Within vdW-DF2, PtPd$_{2}$Cu (Cmcm) is found to have a DOS within ~0.2 eV of E$_{F}$ of 1.490 states/eV per atom.

Within HSE06 hybrid DFT, Te substituting for Ag in AgC2N3 (Pnma) (1 in 8) (remark: doubtful) is found to have a cell spin magnetic moment of 1 Bohr magnetons.

Within r2SCAN meta-GGA, Y$_{4}$BSe$_{2}$S (Cmmm) is found to have a DOS within ~0.4 eV of E$_{F}$ of 0.270 states/eV per atom, a Voigt–Reuss–Hill shear modulus of 55.51 GPa, a Hill-averaged Young's modulus of 136.0 GPa, an enthalpy of mixing ΔH$_{mix}$ from the Cmmm end members Y$_{4}$BSe$_{3}$ and Y$_{4}$BS$_{3}$ of 44.71 meV per atom, a ν (Hill average) of 0.225 and an aggregate compressional wave velocity V$_{P}$ of 5.517 km s⁻¹.

Zr$_{2}$Ti$_{2}$C$_{3}$ (C2/m) was studied in DFT (PBEsol), where its DOS within ~0.2 eV of E$_{F}$ equals 0.436 states/eV per atom, its Voigt–Reuss–Hill shear modulus equals 139.2 GPa, its Hill-averaged Young's modulus equals 334.9 GPa, its ν (Hill average) equals 0.203, its aggregate compressional wave velocity V$_{P}$ equals 8.092 km s⁻¹ and its transverse acoustic velocity v$_{T}$ in polycrystalline form equals 4.940 km s⁻¹.